Calculated properties

[r2SCAN+rVV10] Ge-doped t-ZrO2 (P42/nmc, 6.25% Ge on cation sites), clamped to the polar phase's (001) plane at 0% biaxial strain, in its own lowest orientation, one quasi-random Zr30Ge2O64 cell: Bader charge of Ge (average) = 2.50 e, Bader charge of Zr (average) = 2.69 e, Bader charge of O (average) = -1.34 e
[hybrid DFT (HSE06)] zinc-blende InP, boron atom occupying an indium lattice site next to hydrogen in an interstitial position, in its lowest form at each charge: formation energy relative to the unstrained crystal at -1.5% hydrostatic volume strain, charge -1, Fermi energy at the valence band edge = -172 meV, formation energy relative to the unstrained crystal at +1.5% hydrostatic volume strain, charge -1, Fermi energy at the valence band edge = 158 meV, formation energy shift for q = -1 at EF = EV under -2% in-plane biaxial strain on (001), energetically preferred orientation = -291 meV, formation energy shift for q = -1 at EF = EV under +2% in-plane biaxial strain on (001), energetically preferred orientation = 66 meV, strain-induced shift in formation energy for the lowest-energy defect orientation, uniaxial stress along [110], -1% strain, q = -1, EF = E_VBM = -138 meV, strain-induced shift in formation energy for the lowest-energy defect orientation, uniaxial stress along [110], +1% strain, q = -1, EF = E_VBM = -20 meV
[rev-vdW-DF2] *CH2NH2 → *CH2NH + *H over Ru(10-11) (remark: not checked against measurements): reaction energy E_rxn, non-interacting separate adsorbates = -0.59 eV
[PBEsol + Boltzmann transport with a constant mean free path] hexagonal Nb5 O1 Pt3 (space group P6_3/mcm), r2SCAN structure (remark: the same calculation in r2SCAN missed its lab check; the mean Hall coefficient's sign depends on the scattering that is assumed; may not be converged; so anisotropic that a polycrystal's value can lie far from the mean): 295 K ordinary Hall coeff. (low field, B along a, − for electrons, + for holes) = 3.40 ×10⁻¹⁰ m³/C, ordinary Hall coefficient R0 in the low-field limit (T = 295 K, H ∥ c, negative for electrons) = 11.5 ×10⁻¹⁰ m³/C, orientationally averaged weak-field ordinary Hall coefficient at 295 K = 6.12 ×10⁻¹⁰ m³/C
[r2SCAN+rVV10] SF4 adsorbed on bare Co(0001), coverage 1.19 per nm², intact (remark: at best metastable, as a reacted form is lower in r2SCAN+rVV10): q_ads (Bader, net) = -0.75 e, Δφ upon adsorption = 0.52 eV, adsorbate spin magnetic moment from Hirshfeld partitioning (absolute value) = 0.27 Bohr magnetons
[r2SCAN+rVV10] amorphous SiO2 with 4.1 OH per nm², carrying the product of O-H* + RuCpEt(CO)2 → O-Ru(C5H5)(CO)2* + C2H6, reaction Ru(C5H5)(CO)2* + H2 → RuH(CO)2* + CpH, 1.45 nm² cell (remark: one patch of a glass that a learned potential made; the precursor's own reaction is doubtful; the slab has a lower form): length of the new Ru-H bond in the product = 1.54 Å
[PBEsol on r2SCAN geometries] cubic Rh (space group Fm-3m), Ru impurity (remark: the same calculation in r2SCAN missed its lab check on differences between solutes): equilibrium activation enthalpy of vacancy-assisted diffusion, with its most stable site as the zero of energy = 4.55 eV
[r2SCAN-D4/SMD//B3LYP-D4] aqueous cleavage of the Hf-O bond of HfF3-OSi(OH)3 (a cluster model of a silicate of Hf) by water, 3 further explicit waters, in pure water, hydrolysis (remark: this method missed its lab check; no saddle was found, so a constrained structure stands in for it; includes the metal's uptake of water; the metal may hold too few waters; forms with a further bridge, which can be much lower, were left out): Gibbs energy of activation Δ‡G from separated reactants (hafnium–oxygen bond cleavage, T = 25 °C) = -27.6 kJ/mol
[hybrid DFT (HSE06)] monoclinic HfO2 (space group P21/c), interstitial Fe, charge -1, spin 1/2, about C1 symmetry, nucleus: Hf with 7 O at 2.05 to 2.30 Å and 1 Fe at 2.62 Å, 2.62 Å from the atom with the most spin (remark: hardly checked against measurements for such a metal; the orbital term is left out, and may be large; the isotropic part lacks core polarization): smallest-magnitude principal value of the ¹⁷⁷Hf hyperfine tensor = -17.9 MHz, ¹⁷⁷Hf A-tensor eigenvalue of intermediate magnitude = -20.5 MHz, hafnium-177 hyperfine interaction tensor eigenvalue farthest from zero = -29.2 MHz
[transition-state theory on r2SCAN+rVV10 (no better than guessing on published processes)] bare W(110) versus amorphous HfO2 with 6.7 OH per nm², initial uptake of tetrakis(dimethylamido)hafnium after the inhibitor C6H6 (100 Pa; a layer with a one-molecule gap in each cell wherever it stays), precursor at 10 Pa (remark: this method missed its lab check on sticking probabilities; first steps on ideal surfaces, not a film's selectivity; one patch of a glass that a learned potential made; this approach missed its lab check on selectivity; uptake on W(110) is rough): base-10 logarithm of the uptake rate on W(110) relative to HfO2 at 150 °C = -1.3, base-10 logarithm of the uptake rate on W(110) relative to HfO2 at 250 °C = -3.1, base-10 logarithm of the uptake rate on W(110) relative to HfO2 at 350 °C = -4.3
[HSE06-D3(BJ)//r2SCAN+rVV10] a-Si3N4 surface bearing 4.3 NH2 groups and 4.3 NH groups per nm², reaction [C5HF6O2]* + MoCl5 → Cl* + [C5HF6O2]MoCl4 at a full inhibitor layer of hexafluoroacetylacetone (enol) (bound by Hhfac + NH2* → C5HO2F6* + NH3; 1.7 per nm²), less one molecule per cell,, 1.16 nm² cell (remark: not checked against measurements; its edge-sharing tetrahedra may be unusually reactive; one patch of a glass that a learned potential made; other bonds change too; the slab has a lower form): ΔE, separated reactants → separated products = -0.15 eV
[LAK + Boltzmann transport with a constant mean free path] beta-SrSi2, r2SCAN structure (remark: the same calculation in r2SCAN missed its lab check): apparent Hall density at T = 295 K based on the magnitude of the average RH = 4.35 ×10²² cm⁻³, carrier Hall mobility normalised to a mean free path of 1 nm at 295 K = 0.578 cm²/(V s)
[transition-state theory on optB88-vdW//r2SCAN+rVV10] clean Mo(110) surface, reaction Mo(NtBu)2(NMe2)2 → Mo(NtBu)2(NMe2)* + NMe2* (Mo(NtBu)2(NMe2)2 = bis(tert-butylimido)bis(dimethylamido)molybdenum) at a full inhibitor layer of 3-hexyne (bound by hexyne → C6H9* + ½ H2; 3.3 per nm²), less one molecule per cell,, 1.54 nm² cell, gas at 10 Pa (remark: not checked against measurements; a product has no bond to the surface, and might desorb; from a constrained structure, not a true saddle; with estimated vibrations): log10(r_net / s⁻¹) per site at 150 °C, competing reactions neglected = -30.9, log10(r_net / s⁻¹) per site at 250 °C, competing reactions neglected = -26.4, log10(r_net / s⁻¹) per site at 350 °C, competing reactions neglected = -23.3
[DFT (r2SCAN)] a-InGaZnO (In:Ga:Zn = 1:1:2), Ga atom (bonded to 4 O; 3.39 Å from the defect) at an O vacancy (charge 0; the missing O was bonded to 1 In and 2 Ga; nearest metals Ga at 1.5 Å, Ga at 1.6 Å, In at 2.3 Å, Zn at 3.1 Å and Ga at 3.4 Å) (remark: not checked against measurements; a learned potential made the glass; with the core hole its sign may differ): Ga 1s XPS binding energy shift (initial-state approximation) referenced to the mean of all Ga sites in the defect-free film = -0.08 eV, Ga 1s binding energy shift in the initial-state approximation, relative to the same atom without the defect = -0.02 eV
[DFT (r2SCAN)] β-Ga2O3, carbon atom occupying an oxygen lattice site next to a nitrogen atom occupying an oxygen lattice site, charge +3, on the O site with 3 Ga at 1.84 to 1.94 Å: O Bader charge averaged over 2 atoms located 4.2 Å from the center of the defect = -1.29 e, Bader effective charge of an individual Ga atom at a distance of 4.6 Å from the defect center = 1.96 e
[DFT (r2SCAN)] (111) fcc Rh / (010) C2/m CuAl heterojunction, listed from the bottom up, matched at 11:1 surface cells, strained by up to 2.4%, each crystal's close-packed rows turned from the last one's by 5° (remark: an idealized interface; a lower structure may exist): Q_Bader/A of the lower Rh = -10.1 e/nm², net areal Bader charge of the upper CuAl layer = 10.1 e/nm²
[optB88-vdW//rev-vdW-DF2] reaction 1/2 IrAl(s) + AlH(CH3)2(g) → 1/2 IrAl3(s) + 1/4 C(s) + 7/4 CH4(g) (remark: this method missed its lab check, putting depositions too far uphill): reaction energy from total electronic energies = -1.79 eV, reaction free energy at 200 °C with each gas at 1 bar = -1.79 eV, reaction free energy at 300 °C with each gas at 1 bar = -1.82 eV, reaction free energy at 400 °C with each gas at 1 bar = -1.84 eV
[PBEsol on r2SCAN+rVV10 geometries] La_Zr–V_O pair at the 180° domain wall lying in the (010) plane of the polar o-phase (Pca2₁) of ZrO2, with the tetragonal pattern kept and the polar layers in register, charge +1, defect at (0, 0, 0) and (-0.25, -0.25, -0.25) of the non-polar parent's cell, 3-fold O site, one defect per 54 Å² of wall (remark: not checked against measurements; the defect's form is only metastable; uncorrected for its images' field, which can attract the wall; the defect changes its form as the wall passes): defect energy offset between the two domains, magnitude = 0.236 eV
[LC-ωPBE-D3(BJ)/SMD//B3LYP-D4] In–O bond cleavage in In(OH)2(H2O)-OIn(OH)2(H2O) (a cluster model of In2O3) by aqueous NH2OH attacking through its O atom, 3 further explicit waters, etchant at 1 mol/L, a path on which the metal first binds the new group (remark: this method missed its lab check; the metal has fewer neighbors than in many solids, so may react far more easily than its film; the metal may hold too few waters; ωB97M-V's barriers on metals are below measured ones; forms with a further bridge, which can be much lower, were left out): free energy of activation ΔG_act (25 °C, max. rise from reactants or any prior minimum, even off-path) = 50.4 kJ/mol, log10 k (Eyring, per bond, k in s⁻¹, 25 °C, 1 M etchant) = 4.0
[DFT (LDA)] O-deficient, Ga-doped monoclinic ZrO2 (P21/c), 12.5% of cation sites holding Ga and 3.12% of O sites empty for charge neutrality, clamped to the polar phase's (111) plane at +2% biaxial strain, in its own lowest orientation, one quasi-random Zr28Ga4O62 cell (remark: not checked against measurements): smallest of the three pseudocubic lattice parameters = 4.900 Å, pseudocubic lattice parameter bpc, with apc ≤ bpc ≤ cpc = 5.087 Å, longest pseudocubic axis = 5.270 Å
[HSE06 (relaxed in HSE06)] oxygen interstitial defect in a-In-Ga-O, In/Ga = 3/1, at a site where it rests at charge 0 as a peroxide ion, with O bonded to In at 2.20 Å, In at 2.24 Å, and O bonded to Ga at 1.89 Å, In at 2.14 Å (remark: a learned potential made the glass; not checked against measurements, and a related check on crystals missed; the RPA puts such levels lower in energy; one site in one model): (0/-2) CTL below the CBM = 0.60 eV
[ωB97M-V/SMD//B3LYP-D4] Si–O bond scission by H3PO4(aq) at Si(OH)2-O in the Si(OH)2O(SiH2O) ring model of strained SiO2, 3 further explicit waters, etchant at 1 mol/L, associative path (remark: this method missed its lab check): electronic part (gas phase) of the Gibbs activation barrier at 25 °C = 87.1 kJ/mol, continuum solvation term of the activation Gibbs energy ΔG‡ at 25 °C = -60.3 kJ/mol, zero-point vibrational energy (ZPVE) contribution to the Gibbs energy of activation at 25 °C = -3.1 kJ/mol, thermal enthalpy component of the free energy barrier at 25 °C = -1.3 kJ/mol, entropic contribution (−TΔS‡) to the Gibbs free energy of activation at 25 °C = 3.2 kJ/mol
[r2SCAN on HSE06 geometries] diamond cubic Si (space group Fd-3m), substitutional aluminum impurity next to iron in an interstitial position, charge 0, spin 3/2, about Cs symmetry, nucleus: Fe with 9 Si at 2.45 to 2.80 Å and 1 Al at 2.46 Å, part of the defect and with the most spin (remark: transition-metal guests' couplings missed their lab check; the orbital term is left out, and may be large): isotropic hyperfine constant a of iron-57 = -10.2 MHz, ⁵⁷Fe dipolar hyperfine parameter A_dip (A∥ = A_iso + 2A_dip) = 1.87 MHz
[r2SCAN+rVV10] clean W(110) surface, C atom (in C3H7Si; bonded to 2 H, C and Si) of reacted Si(nPr)Cl3 (split into C3H7Si (on W) and 3 × Cl (on W)), coverage 0.88 per nm² (remark: other products may be lower): min. C-H bond distance = 1.09 Å, largest bonded C–H distance = 1.10 Å, carbon–carbon bond length = 1.53 Å, internuclear distance of the carbon-silicon bond = 1.89 Å, vertical distance above the highest heavy atom of the adsorbate-free surface = 3.7 Å